Simulation summary

1. S at the (21-31) twin boundary in hcp Ru, one solute atom per 0.93 nm²: GGA-PBEsol (remark: the same calculation in r2SCAN missed its lab check) segregation energy at the most stable site, relative to a substitutional site in bulk Ru (negative = favorable segregation) -2.56 eV